| compound | space group | case | theory | result |
|---|---|---|---|---|
| In5P4As | I-4 | (100) surface plane, 9.3 Å slab | HSE | calculated minimum vertical band gap 1.667 eV |
| ScNaV2O7 | C2 | - | r²SCAN | cell volume per atom 13.6 Å³/atom |